DFT results

monoclinic CsVSe₂ (space group C2/c), (001) surface, d_slab = 8.0 Å by DFT-HSE06 (remark: doubtful: it includes the strain energy of another functional's geometry) -> surface energy 0.40 J/m²